{"compound": "monoclinic HfO2", "space_group": "P21/c", "system": "Lu on Hf's site next to S on O's site, charge +3, on the O site with 3 Hf at 2.04 to 2.14 Å, atom: Lu with 6 O at 2.08 to 2.33 Å and 1 S at 2.79 Å, part of the defect", "method": "r2SCAN ΔSCF", "remark": "such values missed their lab check, which had only other elements", "Lu 4d core-level shift with respect to Lu_Hf in the -1 charge state [eV]": 1.49, "initial-state term of ΔE_B(Lu 4d) (reference: Lu on the Hf site, defect charge -1) [eV]": 1.59, "Lu 4d XPS shift due to final-state effects (referenced to lutetium substituting for hafnium in the -1 charge state) [eV]": -0.10}